First-principles data

Sc2MgO (space group R-3m, no. 166) / r²SCAN+rVV10 / E_f: -1.61 eV per atom
Pr4As3Se (space group Cmmm, no. 65) / isotropic Eliashberg theory in r²SCAN / T_c (isotropic Migdal–Eliashberg): 0.0 K